Calculated properties

Si(111), with one F on each top Si atom, after adsorbing 1.7 F per nm², removal of one surface atom as SiF2(g), 1.15 nm² cell by r2SCAN+rVV10 (remark: not checked against measurements; a rebuilt layer, which a real surface needn't reach; an upper bound) => ΔE_removal at the most favorable site found, with any ligands drawn from the surface 2.77 eV